We ran MACE-MPA-0 (machine-learned potential) on Ca4Ni (Pm-3m) and found that its lowest q = 0 optical phonon frequency ν_opt (minus sign if imaginary) is 58.71 cm-1.